According to LDA, O6SnSr2Zr in P4/mmm (in the Ba2ZrSnO6 lattice) has a mean NN distance of 2.228 angstrom and a ⟨d⟩ from the Sr site to its 12 NNs of 2.920 angstrom.
At the GGA-PBEsol level, AsMg3P in Pmm2 (+3% biaxial (010) strain at constant perpendicular cell length) shows a mean NN distance of 2.652 angstrom, a shortest bond length from As to its first coordination sphere of 2.665 angstrom and a maximum first-shell bond length around arsenic of 2.749 angstrom.
At the r²SCAN level, ordered Ta0.5Nb0.5N in C2/m (shear strain of +1.5% between the [001] and [010] directions) shows a mean NN distance of 2.137 angstrom, a shortest bond length from Nb to its first coordination sphere of 2.182 angstrom and a maximum first-shell bond length around niobium of 2.373 angstrom.
At the r2SCAN+D3(BJ) level, B6N5As in P-6m2 (on the lattice of B6N5P) shows a mean NN distance of 1.527 angstrom and a ⟨d⟩ from the As site to its 3 NNs of 1.527 angstrom.